We ran DFT-r2SCAN on the CsNaTe (100) surface (space group P4/nmm, no. 129) (10.5 Å film) and found that its calculated minimum direct band gap is 2.413 eV. We ran r2SCAN+rVV10 on a neutral vacant molybdenum site (site 2 of 3) in NbMo3Se6Te2 (space group P3m1, no. 156) (36-atom cell) and found that its DOS within ~0.4 eV of E_F is 0.431 states/eV per atom.